Simulation summary

ilmenite CoO3Ti, (0001) facet, 13.8 Å thick
functional: PBEsol
D(E) averaged from about 0.2 eV below to about 0.2 eV above EF: 0.693 states/eV per atom
spin polarization near the Fermi level: -100 %
largest local magnetic moment (spin contribution): 2.540 μ_B

trigonal Al3CuY2 (space group P3m1), (11-20) facet, 8.9 Å thick
functional: r2SCAN+D3(BJ)-ATM
D(E) averaged from about 0.2 eV below to about 0.2 eV above EF: 0.663 states/eV per atom

Ni3Ru4, (100)-cut slab, parent-cubic {221} orientation, thickness of about 8 Å, with replacement of the outermost ruthenium by iridium
functional: HISS
D(E) averaged from about 0.2 eV below to about 0.2 eV above EF: 0.747 states/eV per atom

tetragonal AuCu3Pd2 (space group P4/mmm)
functional: SOGGA
D(E) averaged from about 0.2 eV below to about 0.2 eV above EF: 0.289 states/eV per atom